Computed values

Within harmonic transition-state theory on RPBE//rev-vdW-DF2, the elementary step CH3OH* → CH2OH* + H* on O-covered Rh(111) with 11.9 preadsorbed O atoms per nm² (1.01 nm² cell) (remark: the barrier may be too high, as the path starts above the reactants' lowest state; any barrier to entering the layer is left out) is found to have a log10 of the reactive sticking coefficient at 300 °C, neglecting site blocking by the layer of -12.9.
Within LDA, rock salt AlN with Mg on 37.5% of the cation sites and W on 12.5% of the cation sites (stress-free, one quasi-random Al24Mg18W6N48 cell) (remark: the same calculation in r2SCAN+rVV10 missed its lab check) is found to have a ΔE vs. wurtzite (B4) of -113.1 meV per formula unit.
hexagonal Co [P6_3/mmc] (in shear on (10-10) along [0001], other stresses relaxed) was studied in r²SCAN, where its true (Cauchy) shear stress when sheared by 8.8% equals 3.96 GPa, its true (Cauchy) shear stress when sheared by 9.2% equals 3.94 GPa and its true (Cauchy) shear stress when sheared by 9.6% equals 3.78 GPa.
Within RPBE-D3//r2SCAN+rVV10, adsorbed CO2 on Si(111):Cl with every surface Si site bearing one Cl (coverage 0.87 per nm², intact) (remark: not checked against measurements) is found to have a ΔE_ads (negative means binding) of -0.12 eV.
Within HISS, the point defect Sb_Zn in sphalerite ZnTe (net spin 1 μB at charge 0 and 0 μB at charge -1) is found to have a mass-weighted atomic displacement between the relaxed 0 and -1 charge states of 12.10 amu^½ Å and a maximum displacement of any atom between the q = 0 and q = -1 geometries of 1.25 Å.
Within HSE, an N vacancy near the interface of pseudomorphic Al0.5Ga0.5N on GaN(0001) (6.0 Å into the Al0.5Ga0.5N from interface 1, the Ga face, (0001), of GaN against Al0.5Ga0.5N, at a site bonded to 2 Al + 2 Ga) (remark: one site in one model) is found to have an integrated spin density in charge state +2 of 1 μB, a smallest Ga-Ga interatomic distance across the vacant site (charge state +2) of 3.49 Å and a highest Hirshfeld atomic spin density, on Ga, q = +2 of 0.17 μB.
the oxidative addition reaction Ru(CH2CHCHCH2)(CO)2 + CH3OH → RuH(CH2CHCHCH2)(CH3O)(CO)2 in the gas phase was studied in transition-state theory with Eckart tunneling on PBE0-D3(BJ)//ωB97X-D3(BJ) (remark: the same calculation in ωB97M-V missed its lab check on rates; part of the path wasn't followed, so the barrier may be higher; may be far slower at low pressure), where its base-10 logarithm of the limiting high-pressure rate constant k∞ in cm³ molecule⁻¹ s⁻¹ at 100 °C equals -27.6, its base-10 logarithm of the limiting high-pressure rate constant k∞ in cm³ molecule⁻¹ s⁻¹ at 200 °C equals -25.0, its base-10 logarithm of the limiting high-pressure rate constant k∞ in cm³ molecule⁻¹ s⁻¹ at 300 °C equals -23.2 and its base-10 logarithm of the limiting high-pressure rate constant k∞ in cm³ molecule⁻¹ s⁻¹ at 400 °C equals -21.9.
Within a mean-field microkinetic model on rev-vdW-DF2 (worse than guessing on published processes), thermal ALD of NiAl on Al/Ni-terminated NiAl(110) from NiCp(NO), then AlH3(N(CH3)3) (doses: 10 Pa for 2 s then 100 Pa for 10 s, with 5 s purges) (remark: this model missed its lab check; the model has no sink for the precursor's carbon, so any that stays limits growth; saturation is unsure, as dense layers rebuild the surface; the cycles deposit an excess of the co-reactant's metal, with solid Al2O3 favoured; the co-reactant alone keeps depositing its own metal) is found to have a net GPC (Al, 300 °C) of 1.2e+07 atoms/nm² and a net GPC (Ni, 300 °C) of 0.14 atoms/nm².
Within r²SCAN, the point defect Pd_Al in cubic Mo3Al [Pm-3n] (rich limits set by the pure elements or spontaneous vacancies, ignoring other compounds) (remark: not checked against measurements) is found to have a dissolution energy of Pd from bulk Pd (Mo-rich) of 0.44 eV and a dissolution energy of Pd from bulk Pd (Al-rich) of 1.46 eV.
Within r2SCAN+rVV10, the removal of one surface atom as AsCl3(g) on bare GaAs(110) following chlorine adsorption, 11.8 × 10¹⁴ cm⁻² Cl added (1.35 nm² cell) (remark: not checked against measurements; a rebuilt layer, which a real surface needn't reach; an upper bound) is found to have a removal energy at the easiest site found, with any ligands taken from the surface of 2.93 eV.
Within r2SCAN+rVV10, the 4H-SiC(000-1) surface with every top-layer C capped by one H, after 6.1 H per nm² are exchanged for F (0.98 nm² cell) (remark: a rebuilt layer, which a real surface needn't reach; on the hexagonally stacked one of this polytype's two terraces; this method missed its lab check on level shifts) is found to have a shift of the vacuum level from the unmodified surface, relative to the potential deep in the slab of 2.27 eV.
the gas-phase ligand exchange Cu(hfac)(cod) + BH3 → CuH(cod) + BH2OC(CF3)(CHC(CF3)(O)) (cod: 1,5-cyclooctadiene, hfac: hexafluoroacetylacetonate) was studied in transition-state theory with Eckart tunneling on ωB97M-V//ωB97X-D3(BJ) (remark: not checked against measurements), where its base-10 logarithm of the limiting high-pressure rate constant k∞ in cm³ molecule⁻¹ s⁻¹ at 100 °C equals -23.9, its base-10 logarithm of the limiting high-pressure rate constant k∞ in cm³ molecule⁻¹ s⁻¹ at 200 °C equals -21.7, its base-10 logarithm of the limiting high-pressure rate constant k∞ in cm³ molecule⁻¹ s⁻¹ at 300 °C equals -20.2 and its base-10 logarithm of the limiting high-pressure rate constant k∞ in cm³ molecule⁻¹ s⁻¹ at 400 °C equals -19.2.
Within transition-state theory on RPBE with PBEsol's prefactor, a lone Ge ad-atom on Ru(10-10) (remark: the same calculation in r2SCAN+rVV10 missed its lab check on barriers; the program warned about an electronic state; the slab's magnetism may be an artefact) is found to have a single-path hopping rate in the second most favourable direction at 25 °C of 6e-05 s⁻¹, a single-path hopping rate in the second most favourable direction at 100 °C of 0.13 s⁻¹, a single-path hopping rate in the second most favourable direction at 250 °C of 870 s⁻¹ and a single-path hopping rate in the second most favourable direction at 400 °C of 110000 s⁻¹.
Within DD-r2SCAN, the (Fe_Ga + Li_i) complex in monoclinic Ga2O3 (in its lowest form at each charge) (remark: the pair may not be bound; the supercell may bias an open shell's anisotropy; not checked against measurements) is found to have a minimum principal component of the elastic dipole tensor, charge state +2, Fermi level at the valence band maximum (positive for expansion) of 1.2 eV, an elastic dipole tensor, middle principal component, q = +2, EF at VBM, positive if the defect expands the lattice of 7.2 eV and a maximum eigenvalue of the elastic dipole tensor Pij for q = +2 and EF = E_VBM (positive = expansive) of 10.1 eV.
Sn diffusing by the vacancy mechanism in trigonal Nb2N [P-31m] (on Nb's site, paired with a vacancy of Nb) was studied in r²SCAN, where its net Bader charge of the Sn atom in the transition state equals 0.05 e, its transition-state tin magnetic moment equals 0 μB, its relaxation volume at the saddle point equals 2.6 Å^3, its closest Sn-N contact in the saddle-point configuration equals 2.38 Å and its closest Sn-Nb contact in the saddle-point configuration equals 2.92 Å.
Within r2SCAN+rVV10, sphalerite-type Zn0.67Mg0.33O with Sc occupying 8.33% of the cation sublattice and compensating vacancies occupying 4.17% of it (stress-free, one quasi-random Zn26Mg16Sc4O48 cell) (remark: not checked against measurements) is found to have a unit-cell edge length a of 4.571 Å.